| compound | case | method | remark | result |
|---|---|---|---|---|
| amorphous MoO3 with 4.1 OH per nm² (a model of molybdenum's native oxide), carrying the product of O-H* + Ru(EtCp)(dmpd) → O-Ru(EtCp)* + Hdmpd | H2 adsorbed, simulation cell cross-section 1.46 nm² | transition-state theory on r2SCAN+rVV10 | not checked against measurements; one patch of a glass that a learned potential made; the precursor's own reaction is doubtful | log10 of the attempt frequency for molecular desorption in s⁻¹ at 250 °C 12.5; log10 of the molecular desorption rate constant in s⁻¹ at 150 °C 12.6; log10 of the molecular desorption rate constant in s⁻¹ at 250 °C 12.6; log10 of the molecular desorption rate constant in s⁻¹ at 350 °C 12.5; log10 of the molecular desorption rate constant in s⁻¹ at 450 °C 12.5 |
| Al₂O₃ (amorphous, bare surface) | reaction [C6H5N]H* + Ru(EtCp)2 → [C6H5N]Ru(EtCp)* + EtCpH (Ru(EtCp)2 = bis(ethylcyclopentadienyl)ruthenium) at a full inhibitor layer of aniline (bound by aniline → C6H6N* + H*; 2.7 per nm²), simulation cell cross-section 1.11 nm² | r2SCAN+rVV10 | not checked against measurements; an unconfirmed saddle; one patch of a glass that a learned potential made | energy of the transition state with respect to the separated reactants 2.63 eV; activation barrier relative to the adsorbed state 3.94 eV |
| bare β-Mo2N(001) | tetrakis(dimethylamido)hafnium adsorbed, simulation cell cross-section 1.44 nm² | transition-state theory on r2SCAN+rVV10 | not checked against measurements; r2SCAN+rVV10's magnetism here may be an artefact; the slab has a lower form | Arrhenius activation energy for molecular desorption (250 °C) 4.05 eV; log10 of the attempt frequency for molecular desorption in s⁻¹ at 250 °C 23.6; log10 of the molecular desorption rate constant in s⁻¹ at 150 °C -24.6; log10 of the molecular desorption rate constant in s⁻¹ at 250 °C -15.4; log10 of the molecular desorption rate constant in s⁻¹ at 350 °C -9.1; log10 of the molecular desorption rate constant in s⁻¹ at 450 °C -4.6 |
| bare Cu(110) | tetrakis(dimethylamido)hafnium adsorbed on a full inhibitor layer of aniline (bound by aniline → C6H6N* + ½ H2; 3.7 per nm²), less one molecule per cell,, 1.08 nm² cell | rev-vdW-DF2//r2SCAN+rVV10 | not checked against measurements | molecular E_ads, negative for exothermic adsorption -1.12 eV |
| amorphous TiO₂ film surface with an areal OH density of 4.1/nm² | reaction [C5H7O2]* + TiCl4 → Cl* + [C5H7O2]TiCl3* at a full inhibitor layer of acetylacetone (enol) (bound by Hacac + OH* → C5H7O2* + H2O; 2.0 per nm²), less one molecule per cell,, 10 Pa gas pressure, 1.46 nm² cell | transition-state theory on HSE06-D3(BJ)//r2SCAN+rVV10 | not checked against measurements; from a constrained structure, not a true saddle; one patch of a glass that a learned potential made; with estimated vibrations | base-10 logarithm of the unimolecular rate constant from the adsorbed state in s⁻¹ at 250 °C 6.1 |
| wurtzite CoO(0001) with 5.7 bridging OH per nm² (a model of cobalt's native oxide) | reaction O-[C6H11]* + Ru(EtCp)2 → O-Ru(EtCp)* + [C6H11]EtCp* (Ru(EtCp)2 = bis(ethylcyclopentadienyl)ruthenium) at a full inhibitor layer of 3-hexyne (bound by hexyne + H* → C6H11*; 2.8 per nm²), less one molecule per cell,, 1.40 nm² cell | rev-vdW-DF2//r2SCAN+rVV10 | not checked against measurements; this method nearly closes the oxide's gap | E(adsorbed products) − E(separated reactants) 1.15 eV |
| model Ru native oxide: disordered RuO₂ overlayer on Ru(0001), 3.8 OH per nm² | reaction Hf(NEtMe)4 → C12H31HfN4* + H* (by C-H scission; Hf(NEtMe)4 = tetrakis(ethylmethylamido)hafnium), simulation cell cross-section 1.57 nm² | r2SCAN+rVV10 | this method missed its lab check on barriers; a structure isn't fully relaxed; one patch of a glass that a learned potential made | energy of the transition state with respect to the separated reactants -2.88 eV |
| bare TiN(100) | full inhibitor layer of phenylphosphonic acid (bound by PhPO3H2 → PC6H6O3* + ½ H2), 1.78 nm² cell, 4.5 molecules per nm² | r2SCAN+rVV10 | this method missed its lab check on layers' densities and losses; its electronic state is in doubt | mean per-molecule reaction energy (ΔE) -3.49 eV |
| Mo(110) (clean surface) | reaction ZnEt2 → C4H9Zn* + H* (by C-H scission; ZnEt2 = diethylzinc) at a full inhibitor layer of butanethiol (bound by BuSH → C4H9S* + ½ H2; 5.9 per nm²), less one molecule per cell,, simulation cell cross-section 1.54 nm² | r2SCAN+rVV10 | not checked against measurements; other bonds change too | E(adsorbed products) − E(separated reactants) -1.99 eV |
| bare Ru(0001) | reaction RuO4 → RuO3* + O* at a full inhibitor layer of butanoic acid (bound by nPrCOOH → C4H7O2* + ½ H2; 6.3 per nm²), less one molecule per cell,, 1.57 nm² cell, gas at 10 Pa | transition-state theory on rev-vdW-DF2//r2SCAN+rVV10 | not checked against measurements; from a constrained structure, not a true saddle; the inhibitors move aside, over an unknown barrier; the rate leaves out the wait in a deeper state, so may be far too fast; the top may be a constrained point on the way into the layer; with estimated vibrations | log10 of the reverse rate constant in s⁻¹ at 250 °C -29.5; log10 of the reactive sticking coefficient at 250 °C -5.1 |
| amorphous HfO2 with 6.7 F per nm² | HfCl4 adsorbed, 1.19 nm² cell | transition-state theory on HSE06-D3(BJ)//r2SCAN+rVV10 | not checked against measurements; includes a rearrangement of the surface; one patch of a glass that a learned potential made; the slab has a lower form | Arrhenius activation energy for molecular desorption (250 °C) 1.95 eV; log10 of the molecular desorption rate constant in s⁻¹ at 150 °C -5.6; log10 of the molecular desorption rate constant in s⁻¹ at 250 °C -1.1; log10 of the molecular desorption rate constant in s⁻¹ at 350 °C 1.8; log10 of the molecular desorption rate constant in s⁻¹ at 450 °C 4.0 |
| methylated amorphous SiO2 (a model of SiOCH), with 2.8 Si-CH3 and 1.4 OH per nm², carrying the product of O-H* + MoCp2H2 → O-MoH2(C5H5)* + CpH | H2 adsorbed, simulation cell cross-section 1.45 nm² | r2SCAN+rVV10 | one patch of a glass that a learned potential made; the slab may have a lower form | minimum H(molecule)–Mo(surface) distance 1.94 Å; adsorption-induced strain of the molecule's most stretched H–H bond 10 %; sum of the Bader net atomic charges over the adsorbed molecule -0.07 e |
| H:Si(110) with one H per top Si atom vs a-SiO₂ (4.1 OH nm⁻²) | initial uptake of tricarbonyl(trimethylenemethane)ruthenium with no inhibitor, p_precursor = 10 Pa | transition-state theory on ωB97M-V//r2SCAN+rVV10 (no better than guessing on published processes) | r2SCAN+rVV10 missed its lab check on sticking probabilities; first steps on ideal surfaces, not a film's selectivity; one patch of a glass that a learned potential made; the reference surface relaxed to a lower form; the slab has a lower form; this approach missed its lab check on selectivity | uptake-rate ratio, H-terminated Si(110) over SiO₂, as log10, at 150 °C -12.4; uptake-rate ratio, H-terminated Si(110) over SiO₂, as log10, at 250 °C -8.7 |
| W(110) (clean surface) | MoOCl4 adsorbed on a full inhibitor layer of aniline (bound by aniline → C6H6N* + ½ H2; 2.7 per nm²), 10 Pa gas pressure, 1.48 nm² cell | transition-state theory on optB88-vdW//r2SCAN+rVV10 | not checked against measurements; the inhibitors move aside, over an unknown barrier; with estimated vibrations | log10 of the equilibrium fractional coverage of the molecular (non-dissociated) precursor state at 400 °C, ignoring its reactions 0.0 |
| amorphous WO₃ slab with a surface OH density of 4.1 per nm², modeling the native oxide on tungsten | reaction C2H3O2* + H2 → AcOH + H* at a full inhibitor layer of acetic acid (bound by AcOH + OH* → C2H3O2* + H2O; 3.4 per nm²), simulation cell cross-section 1.46 nm² | HSE06-D3(BJ)//r2SCAN+rVV10 | r2SCAN+rVV10 missed its lab check on layers' densities and losses; from a constrained structure, not a true saddle; one patch of a glass that a learned potential made; the reference surface relaxed to a lower form | activation barrier relative to the adsorbed state 1.02 eV; energy of the transition state with respect to the separated reactants 0.90 eV |
| bare Si₀.₅Ge₀.₅(100) in the p(2×2) buckled-dimer reconstruction | reaction Si3H8 → SiH2(SiH3)* + SiH3*, simulation cell cross-section 1.22 nm² | r2SCAN+rVV10 | this method missed its lab check on barriers; a higher saddle may lie on the way; a lower path may exist; an unconfirmed saddle; one random arrangement of the alloy | activation barrier relative to the adsorbed state 0.21 eV; energy of the transition state with respect to the separated reactants -0.57 eV |
| bare Co(0001) | tetrakis(ethylmethylamido)hafnium adsorbed, 1.47 nm² cell | RPBE//r2SCAN+rVV10 | not checked against measurements | molecular E_ads, negative for exothermic adsorption 1.31 eV |
| NH₂/H-terminated Si(100)-(2×1) (one of each per dimer, all NH₂ on the same side of the dimer row) | reaction Si-H* + Hf(MeCp)2Me(OMe) → Si-Hf(MeCp)2(OMe)* + CH4 (Hf(MeCp)2Me(OMe) = methoxo(methyl)bis(methylcyclopentadienyl)hafnium), 10 Pa gas pressure, 1.18 nm² cell | transition-state theory on optB88-vdW//r2SCAN+rVV10 | r2SCAN+rVV10 missed its lab check on sticking probabilities; crowded by its periodic images; with estimated vibrations | common logarithm of the net per-site reaction rate in s⁻¹ at 150 °C, competition from other reactions ignored -11.1; common logarithm of the net per-site reaction rate in s⁻¹ at 250 °C, competition from other reactions ignored -9.8; common logarithm of the net per-site reaction rate in s⁻¹ at 350 °C, competition from other reactions ignored -8.9; common logarithm of the net per-site reaction rate in s⁻¹ at 450 °C, competition from other reactions ignored -8.2 |
| Pt(111) (clean surface) | HfCl4 adsorbed on a full inhibitor layer of butanal (bound by butanal → C4H7O* + ½ H2; 5.4 per nm²), simulation cell cross-section 1.67 nm² | optB88-vdW//r2SCAN+rVV10 | not checked against measurements; the adsorbed precursor has a lower state, perhaps behind a barrier; the reference layer relaxed to a lower form | molecular E_ads, negative for exothermic adsorption -0.50 eV |
| amorphous InGaZnO4 with 6.9 OH per nm² | reaction MoOCl4 → MoOCl3* + Cl*, 1.16 nm² cell, gas at 10 Pa | transition-state theory on r2SCAN+rVV10 | this method missed its lab check on sticking probabilities; a higher saddle may lie on the way; includes a rearrangement of the surface; one patch of a glass that a learned potential made; other bonds change too; the adsorbed molecule has a nearly broken bond; the slab has a lower form | kB T² d ln k/dT for the reaction from the adsorbed state at 250 °C 0.46 eV; log₁₀ of the Arrhenius prefactor for the surface reaction starting from the adsorbed state, in s⁻¹, at 250 °C 11.8; base-10 logarithm of the unimolecular rate constant from the adsorbed state in s⁻¹ at 250 °C 7.4; log10(forward TOF / s⁻¹) at 250 °C, without the back reaction 4.2 |
| Rh(111) (clean surface) | reaction Ru(tmm)(CO)3 → C7H5O3Ru* + H* (by C-H scission; Ru(tmm)(CO)3 = tricarbonyl(trimethylenemethane)ruthenium) at a full inhibitor layer of (dimethylamino)trimethylsilane (bound by SiMe3(NMe2) → SiC5H14N* + ½ H2; 2.0 per nm²), less one molecule per cell,, simulation cell cross-section 0.99 nm² | rev-vdW-DF2//r2SCAN+rVV10 | not checked against measurements; its electronic state is in doubt; r2SCAN+rVV10's magnetism here may be an artefact | energy of the transition state with respect to the separated reactants -2.38 eV; transition-state destabilization by the inhibitor (positive if raised), inhibited minus uninhibited surface at their respective best sites 0.49 eV; E(adsorbed products) − E(separated reactants) -2.97 eV |
| distorted bare cubic TaN(100) surface | MoCl5 adsorbed on a full inhibitor layer of pyridine (bound by pyridine → C5H4N* + ½ H2; 5.2 per nm²), simulation cell cross-section 1.54 nm² | rev-vdW-DF2//r2SCAN+rVV10 | not checked against measurements; the adsorbed precursor is ionized, so this holds only at about one per cell; the ideal slab's distortion is peculiar to this cell; the reference layer relaxed to a lower form | molecular E_ads, negative for exothermic adsorption -2.05 eV |
| hexagonal-phase La₂O₃(0001) hydroxylated to 10.0 OH groups/nm² | reaction [C4H9S]* + Ru(tmm)(CO)3 → [C4H9S]Ru(tmm)(CO)2* + CO (Ru(tmm)(CO)3 = tricarbonyl(trimethylenemethane)ruthenium) at a full inhibitor layer of butanethiol (bound by BuSH + OH* → C4H9S* + H2O; 5.8 per nm²), less one molecule per cell,, 10 Pa gas pressure, 1.20 nm² cell | transition-state theory on ωB97M-V//r2SCAN+rVV10 | not checked against measurements; a higher saddle may lie on the way; a spectator ligand has slipped on or left its metal; an unconfirmed saddle; other bonds change too; the slab has a lower form; the surface has many forms, and lower ones may exist; with estimated vibrations | kB T² d ln k/dT for the reaction from the adsorbed state at 250 °C 3.27 eV; base-10 logarithm of the unimolecular rate constant from the adsorbed state in s⁻¹ at 250 °C -19.2; log10 of the reverse rate constant in s⁻¹ at 250 °C 2.2; log10 of the reactive sticking coefficient at 250 °C -31.3 |